First-principles data

hydrogenated amorphous SiC with 42 atomic percent hydrogen (simulated as Si40C44H60), reaction Si-CH3 + HF → Si-F + CH4 of one molecule with one Si-CH3 bond, single typical site: bond length 1.88 Å, Si under attack with 1 H and 3 C neighbors, departing C with 3 H and 1 Si neighbors at 109°, 111° and 115° to the bond by r²SCAN on r²SCAN+rVV10 geometries (remark: not checked against measurements; the glass is a bond-switching model) -> reactant complex energy with respect to the isolated molecule and the empty glass 0.28 eV
a-SiO2 (4.1 OH/nm²), (1-ethyl-1,4-cyclohexadiene)(ethylbenzene)ruthenium adsorbed on a full inhibitor layer of butylphosphonic acid (bound by BuPO3H2 + OH* → PC4H10O3* + H2O; 3.4 per nm²), supercell area of 1.45 nm² by HSE06-D3(BJ)//r²SCAN+rVV10 (remark: not checked against measurements; one patch of a glass that a learned potential made; the slab has a lower form) -> ΔE_ads for the molecularly adsorbed state (negative = stable) -0.97 eV
H-loss channel forming WF4⁻ in DEA to gaseous WHF4 by r²SCAN-D4//ωB97X-D3(BJ) (remark: not checked against measurements) -> thermochemical threshold at 0 K 0.51 eV
anatase (titanium dioxide), silver substitutional on titanium by r²SCAN with HSE06 band edges (remark: a further charge may be stable) -> highest stable defect charge state 3 e, lowest stable charge state q -3 e
germanium-I, substitutional sulfur impurity, q = +1, 1 unpaired spin, without phonon-carrier scattering by r²SCAN + T-matrix and Boltzmann transport (remark: this method missed its lab check on dopants that give free carriers; leaves out scattering by the defect's spin or reorientation; sensitive to a small gap between the defect's levels) -> κ_L at 300 K with 1 × 10¹⁷ defects/cm³ 60.3 W/m·K, 300 K lattice thermal conductivity at a defect density of 1E18 cm-3 59.3 W/m·K, phonon contribution to the thermal conductivity at 300 K with 1 × 10¹⁹ defects per cm³ 52.2 W/m·K, lattice contribution to the thermal conductivity at 300 K with 1 × 10²⁰ defects per cm³ 31.4 W/m·K, κ_L at 300 K with 1 × 10²¹ defects/cm³ 11.2 W/m·K
B at the Σ11 (332)[1-10] symmetric tilt grain boundary in bcc Mo, one solute atom per 0.93 nm² by r²SCAN (remark: this method missed its lab check) -> min E_seg vs. interstitial solute in bulk Mo (E_seg < 0: segregation favored) -2.35 eV
pristine monoclinic HfO2(-111) slab after adding 10.7 HCl per nm² as adsorbate, cell area 1.31 nm² by r²SCAN+rVV10 (remark: a rebuilt layer, which a real surface needn't reach) -> ⟨q_Bader⟩ before modification, surface O sites taking up 1 added H -1.35 e, mean Bader charge of surface O bonded to 1 added H, after modification -1.32 e, mean d(O–Hf) of intact back bonds, pre-modification, surface O receiving 1 added H 2.130 Å, mean bond distance from surface O carrying 1 added H to its back-bonded Hf neighbors, intact bonds, after modification 2.155 Å
one Mo atom on free-standing monolayer 1T-PtS2 with one S vacancy in the upper face by HSE06+rVV10 on r²SCAN+rVV10 geometries (remark: the same calculation in r2SCAN+rVV10 missed its lab check) -> transition-state energy for penetration relative to the free atom -1.71 eV, energy change from an adatom on the pristine sheet to the transition state for crossing the sheet -0.24 eV
Ru (0001), bare, reaction [C2H3O2]* + Ru(C6H6)(chd) → [C2H3O2]Ru(C6H6)* + chd (Ru(C6H6)(chd) = (benzene)(1,3-cyclohexadiene)ruthenium) at a full inhibitor layer of acetic acid (bound by AcOH → C2H3O2* + ½ H2; 7.6 per nm²), less one molecule per cell,, supercell area of 1.57 nm² by rev-vdW-DF2//r²SCAN+rVV10 (remark: not checked against measurements; from a constrained structure, not a true saddle) -> saddle-point energy relative to the isolated reactants 2.55 eV, reaction barrier from the adsorbed state 3.00 eV
electron-impact ion-pair formation from gas-phase TiF(NH3) giving Ti(NH3)⁺ and F⁻ by CCSD(T)//ωB97X-D3(BJ) (remark: not checked against measurements; a ground state's spin is unsure) -> thermochemical threshold at 0 K 8.13 eV
a-In–Ga–Zn–O with cation ratio In:Ga:Zn = 2:1:1, O atom (bonded to 3 In and 1 Zn; 3.31 Å from the defect) at an O vacancy holding one H (charge -1; as H on metal; the missing O was bonded to 3 In and 1 Zn; nearest metals Zn at 1.8 Å, In at 2.2 Å, In at 2.7 Å, In at 2.8 Å and In at 3.4 Å) by r²SCAN (remark: such values missed their lab check; a learned potential made the glass; it may ionize in a larger cell; metals trap two of the electrons, and in HSE06 such forms are almost never as stable as charge +1; the sign means little, as η is near 1) -> NQCC C_Q for ¹⁷O -3.12 MHz, electric field gradient asymmetry parameter 0.98
NiSi2 (nickel disilicide) (space group Fm-3m, no. 225), phosphorus substitutional on nickel by r²SCAN (remark: not checked against measurements) -> diagonal component of the isotropic elastic dipole tensor, P_11 = P_22 = P_33 (positive for lattice expansion) 9.6 eV
P4mm PbTiO3(001) slab between two SrO-terminated SrRuO3(001) electrodes held at the same potential, TiO2-terminated film of 17 cation planes under -2% biaxial strain, cubic perovskite SrRuO3 electrodes coherently strained to the film, sharp interfaces, monodomain by r²SCAN+rVV10 (remark: not checked against measurements; carriers spilled into the film in r2SCAN+rVV10, so barriers and fields reflect a pinned band edge, not the interface) -> out-of-plane zero-field polarization of the structure at the film center 75.4 μC cm⁻²
InGaZnO4 quenched into the amorphous state at 3 K ps⁻¹, O atom (bonded to 4 In; 3.32 Å from the defect) at interstitial H (charge +1; as a hydroxyl; nearest metals Ga at 2.5 Å, Ga at 2.6 Å, In at 2.6 Å, In at 2.7 Å and In at 2.7 Å) by r²SCAN (remark: not checked against measurements; a learned potential made the glass; without the cell's charged background, about 0.2 eV higher per unit of positive charge; with the core hole its sign may differ) -> O 1s binding energy shift in the initial-state approximation, relative to the O mean in the pristine film 0.04 eV, defect-induced initial-state shift in the O 1s binding energy of the same atom 0.16 eV
adsorbed SiI3OH on the Mo–Si-terminated t-MoSi2(110) surface (t = tetragonal) by rev-vdW-DF2 (remark: this method missed its lab check on binding energies) -> harmonic Gibbs free energy of adsorption at 10 Pa and 200 °C -1.59 eV, harmonic Gibbs free energy of adsorption at 10 Pa and 300 °C -1.31 eV, harmonic Gibbs free energy of adsorption at 10 Pa and 400 °C -1.03 eV
beta-Ni3Sb (space group Fm-3m, no. 225), after r2SCAN structural relaxation by PBEsol (remark: the lattice has imaginary phonons at 295 K in one or more functionals) -> ⟨v_F⟩ 5.54 ×10⁵ m/s
ZnO (P63mc) with Se on 1.39% of the O sites (5.9×10²⁰ cm⁻³), periodic array of neutral dopants, at the undoped r2SCAN lattice, no spin-orbit coupling by LAK on r²SCAN geometries (remark: not checked against measurements) -> doping-induced shift of the lowest sublevel of the split valence band edge -0.092 eV, weight of the lowest split VBM level in the spectral function 24 %, energy of the second-lowest VBM-derived level in the doped crystal relative to the undoped VBM 0.088 eV, spectral weight w of the second-lowest-lying state split from the VB edge 67 %
second intermediate formed during Si–N scission of the Si3N4 model cluster Si(NH2)2F-NHSiH3 by HF2⁻ in water, 4 further explicit waters, etchant at 1 mol/L, associative path; at this point: adduct by B3LYP-D4/C-PCM -> length of the Si–N bond to the leaving group 1.720 Å
freestanding Hf0.5Zr0.5O2 membrane with (110) faces and 4 cation layers, derived from the tetragonal P42/nmc polymorph, hkl in the 3.6 × 3.6 × 5.2 Å cell setting, plane-by-plane Hf/Zr alternation, pristine surfaces, symmetry enforced by r²SCAN on r²SCAN+rVV10 geometries (remark: not checked against measurements; keeps its phase only while its symmetry is held) -> specific surface energy (mean of both faces) 2.14 J/m2, energy with respect to the bulk monoclinic (P21/c) phase 988.1 meV per cation, abs. face-to-face vacuum-level offset 0.00 eV
gaseous TaPhF4, name: tetrafluoro(phenyl)tantalum by binary-encounter-Bethe (BEB) theory on Hartree-Fock orbitals with an ωB97M-V threshold (remark: not checked against measurements; Hartree-Fock's electronic state may differ from DFT's) -> total ionisation cross section σ_ion for 10 eV electrons 0.0475 Å², total ionisation cross section σ_ion for 12 eV electrons 0.645 Å², total ionisation cross section σ_ion for 15 eV electrons 1.72 Å², total ionisation cross section σ_ion for 20 eV electrons 4.40 Å², total ionisation cross section σ_ion for 30 eV electrons 10.1 Å², total ionisation cross section σ_ion for 50 eV electrons 15.7 Å²
wurtzite GaN (space group P63mc), B on Ga's site next to F on N's site, charge 0, atom: B with 1 F at 1.44 Å and 3 N at 1.61 Å, part of the defect by r²SCAN ΔSCF (remark: such values missed their lab check, which had only other elements) -> B 1s XPS chemical shift vs. B on the Ga site (q = 0) 0.37 eV, initial-state component of the B 1s XPS chemical shift, referenced to boron substituting for gallium in the 0 charge state 0.02 eV, final-state relaxation contribution to the B 1s BE shift (reference: B on the Ga sublattice at charge 0) 0.35 eV
gaseous Ta(iPr)F4⁻, doublet, anion of: tetrafluoro(isopropyl)tantalum by ωB97X-D3(BJ) -> largest F–Ta–F bond angle 162 degrees
decomposition of surface-bound CH3NCH2 to surface-bound CH3NCH and hydrogen adatom on Co(0001) by rev-vdW-DF2 (remark: not checked against measurements) -> surface reaction energy ΔE, each adsorbate in its own cell -0.39 eV
N on As's site in free-standing monolayer arsenene (buckled honeycomb) by r²SCAN+rVV10 -> q at E_F = E_VBM + E_g/2 0.00 e
first intermediate in the aqueous cleavage of the In-O bond of [In(OH)3-OSi(OH)3]⁻ (a cluster model of a silicate of In) by H2O2 (keeping its O-O bond), 3 further explicit waters, etchant at 1 mol/L, a path on which the metal first binds the new group; at this point: with the bond whole and a new group other than water on the metal by B3LYP-D4/C-PCM -> length of the In–O bond to the leaving group 2.106 Å
hydroxylated (111) surface of MgO bearing 13.1 bridging OH groups per nm², following uptake of 8.7 HF molecules per nm², reaction HF(g) → HF(surface, split or whole), cell area 0.92 nm² by rev-vdW-DF2//r²SCAN+rVV10 (remark: not checked against measurements; a rebuilt layer, which a real surface needn't reach) -> average reaction energy from zero to this coverage -1.43 eV, mean ΔE_rxn from 6.6 nm⁻² up to this coverage -1.45 eV
Si(100)-(2×1):H with one H per dimer atom, reaction Si-H* + BCl3 → Si-Cl* + BHCl2, supercell area of 1.18 nm² by rev-vdW-DF2//r²SCAN+rVV10 (remark: r2SCAN+rVV10 missed its lab check on barriers) -> reaction barrier from the adsorbed state 0.54 eV, saddle-point energy relative to the isolated reactants 0.28 eV
Ni_Se defect in a free-standing InSe monolayer by HSE06 (remark: the same atoms are lower as another defect; a hybrid suits the metal reservoir poorly; a lower bound, as the guest's own compounds aren't counted; not checked against measurements) -> formation energy of the neutral defect under In-rich conditions, with μ_Ni referenced to fcc Ni 2.19 eV, formation energy of the neutral defect under Se-rich conditions, with μ_Ni referenced to fcc Ni 3.48 eV
monoclinic ZrO2(001) after fluorination, with 7.5 F atoms/nm² in bridge sites, surface O atom (bonded to 4 Zr; 2.5 Å below the surface's top heavy atom; one of 8 alike) by r²SCAN ΔSCF on r²SCAN+rVV10 geometries (remark: its lab check passed, but had no case like this) -> binding energy E_b of the oxygen 1s level with respect to the vacuum level on a scale anchored to one measured peak 536.50 eV, O 1s binding energy shift relative to the substrate peak 0.37 eV, initial-state O 1s chemical shift referenced to the substrate signal 0.20 eV, final-state (screening) contribution to the O 1s binding energy shift from the substrate line 0.17 eV
RhAl (rhodium aluminide) (space group Pm-3m, no. 221), one N atom captured by the Rh monovacancy, N adjacent to 4 Al and 1 Rh, including the cost of creating the Rh vacancy, relative to gas-phase N2 and pure rhodium by PBEsol on rescaled r²SCAN geometries (remark: not checked against measurements) -> dissolution energy neglecting zero-point vibrations 2.30 eV, heat of solution with the ZPE correction calculated in r2SCAN 2.32 eV
the gas-phase reaction Ru(CO)4(OH2) → Ru(CO)3(OH2) + CO by ωB97M-V//PBE0-D3(BJ) (remark: this method missed its lab check) -> bond strength as the dissociation enthalpy at T = 298 K 98.0 kJ/mol, reaction Gibbs energy, Δ_rG, at T = 298 K and p = 1 bar 54 kJ/mol, reaction Gibbs energy, Δ_rG, at T = 500 K and p = 1 bar 23 kJ/mol, reaction Gibbs energy, Δ_rG, at T = 700 K and p = 1 bar -8 kJ/mol
aqueous Si-O scission with H3PO4 as the etching species (SiF3-OSiH3 cluster for SiO2), microsolvated by 3 extra waters, 1 mol/L etchant, associative route, not the most favorable path found by LC-ωPBE-D3(BJ)/SMD//B3LYP-D4 (remark: this method missed its lab check; rough, as a constrained structure stands in for a saddle) -> Gibbs free energy barrier at 25 °C (largest rise from the reactants or any preceding minimum) 50.6 kJ/mol